{"formula": "BiLaO5Ru", "sg": "#60", "xc": "r2SCAN+rVV10", "remark": "the magnetic order is undecided", "largest atomic magnetic moment [Bohr magnetons]": 1.07, "magnetization [T]": 0.22, "abs((N_↑ − N_↓)/(N_↑ + N_↓)) at E_F [%]": 100, "energy of the lowest non-ferromagnetic order relative to the ferromagnetic state [meV per magnetic atom]": 0.0}
{"formula": "Mn2HfSe4", "sg": "P21/m", "xc": "r2SCAN+rVV10", "largest atomic magnetic moment [Bohr magnetons]": 4.30, "magnetization [T]": 0.00, "energy of the lowest non-ferromagnetic order relative to the ferromagnetic state [meV per magnetic atom]": -185}